First-principles data

Q: What does r²SCAN with HSE06 band edges give for In_Cd in BeCdSi2P4 (I-4) (in the growth that favours it most)?
A: The formation energy at the VBM for charge state +1 is -1.19 eV and the formation energy at the VBM for charge state 0 is 0.83 eV.

Task: estimate the r²SCAN with HSE06 band edges result for H_i in PbCl2-type barium difluoride (in the growth that favours it most).
Answer: formation energy at the VBM for charge state +1 -3.10 eV, formation energy at the VBM for charge state 0 3.52 eV and formation energy at the VBM for charge state -1 8.65 eV